DFT results

At the AM05 level, cubic Rb3Bi (110) (6.3 Å film) shows an ionization energy of 1.18 eV.
According to HSE06 hybrid DFT, As2 Li4 Sr1 (11-20) (space group R-3m) (8.7 Å film) has an ionization energy of 4.08 eV.
According to DFT (PBEsol), the (110) surface of CuAsO4 (space group I41md) (4.5 Å film) has an ionization energy of 8.00 eV.
At the HSE06 hybrid DFT level, ordered In0.2Ga0.8As (010) (space group Cm) (8.1 Å film) shows an ionization energy of 5.37 eV.
At the r2SCAN+D3(BJ)-ATM level, ordered InP0.75As0.25 (11-20) (space group P3m1) (4.2 Å film) shows an ionization energy of 5.74 eV.
According to DFT-LDA, the (101) surface of LaAgOSe (space group P4/nmm) (11.2 Å film) has an ionization energy of 3.40 eV.
According to DFT (PBEsol), Br3 K1 (10-10) (space group R-3m) (10.7 Å film) has an ionization energy of 5.93 eV.
At the HSE06 hybrid DFT level, the (100) surface of Rb2BaSn2Se4 (space group C2/m) (8.1 Å film) shows an ionization energy of 5.17 eV.
At the HSE12s level, a nanosheet of Cu1 Se1 Tl1 (space group P4/nmm) (1 layer) shows an ionization energy of 3.53 eV.
According to HSE06 hybrid DFT, a nanosheet of Pt1 Se2 (space group R-3m) (1 layer) has an ionization energy of 6.02 eV.
At the EV93 level, a nanosheet of Cl1 Sb1 Se1 (space group P21/m) (2 layers) shows an ionization energy of 5.69 eV.
At the WC level, Sn2 Te5 (010) (space group C2/m) (4.3 Å film) shows an ionization energy of 4.84 eV.
According to DFT (PBEsol), a sheet of Ge2O3 has an ionization energy of 5.93 eV.
According to HSE06 hybrid DFT, Cl1 H2 Y1 (11-20) (space group P6/mmm) (15.2 Å film) has an ionization energy of 5.12 eV.
According to r2SCAN meta-GGA, a sheet of SnZrO3 (space group R-3) (1 layer) has an ionization energy of 5.85 eV.
According to r2SCAN meta-GGA, Ag1 Cl6 Cu1 Tl2 (100) (space group I4/mmm) (6.9 Å film) has an ionization energy of 6.73 eV.
According to HSE06 hybrid DFT, a (11-20) surface slab of Rb2 S4 Sc1 Y1 (about 8 Å thick, with Na for the outermost Rb) has an ionization energy of 5.00 eV.
At the TASK level, ordered CdSe0.5Te0.5 (110) (space group I-42d) (4.4 Å film) shows an ionization energy of 5.81 eV.
According to N12, a nanosheet of O5 V2 (space group P21/c) (1 layer) has an ionization energy of 8.79 eV.
According to HSE03, a nanosheet of ordered WSe1.5Te0.5 (remark: doubtful) has an ionization energy of 5.34 eV.
At the AM05 level, B1 C2 Cs1 F8 (010) (space group P21/m) (3.8 Å film) shows an ionization energy of 6.62 eV.
At the BEEF-vdW level, a (11-20) surface slab of Ca1 P2 Zr1 (about 9 Å thick (on the ordered crystal's own axes)) shows an ionization energy of 4.17 eV.
According to DFT (PBEsol), the (010) surface of MnBiSe2Br (space group Pnma) (8.0 Å film) (remark: not the ground state) has an ionization energy of 4.95 eV.
According to HSE06+D3(BJ), a nanosheet of PuBr3-type NdBr3 (1 layer) has an ionization energy of 7.61 eV.
At the DFT (PBEsol) level, Bi2 Ca2 Cd1 (100) (space group Cmc21) (9.5 Å film) shows an ionization energy of 3.90 eV.
According to r2SCAN+rVV10+SOC, a nanosheet of ordered PtSe1.8Te0.2 (space group Cm) (2 layers) (remark: doubtful) has an ionization energy of 5.23 eV.
According to HSEsol, Ca1 F6 Mn1 (100) (space group C2/m) (11.7 Å film) has an ionization energy of 10.55 eV.
At the mBEEF level, the (100) surface of MgPbS2 (space group C2/m) (5.6 Å film) shows an ionization energy of 5.04 eV.
At the AM05 level, Cd3 O2 S1 (010) (space group Cc) (5.7 Å film) shows an ionization energy of 5.68 eV.
At the r2SCAN meta-GGA level, Na4 O5 U1 (001) (space group I4/m) (4.6 Å film) shows an ionization energy of 4.54 eV.
At the PBEsol+D3(BJ) level, the (10-11) surface of Li4CaSb2 (space group R-3m) (7.9 Å film) shows an ionization energy of 2.61 eV.
At the HSE06 hybrid DFT level, the (100) surface of Ga5As4Sb (space group I-4m2) (6.1 Å film) shows an ionization energy of 5.07 eV.